{"formula": "beta-SiC", "case": "vanadium replacing silicon, 3C polytype, charge -1, spin 1, about Td symmetry, nucleus: Si with 4 C at 1.89 Å, 5.34 Å from the atom with the most spin, mean of 12 alike", "xc": "HSE06", "remark": "the isotropic part lacks core polarization", "isotropic ²⁹Si hyperfine coupling a [MHz]": -0.48, "axial ²⁹Si hyperfine coupling b (A∥ = a + 2b) [MHz]": -0.09}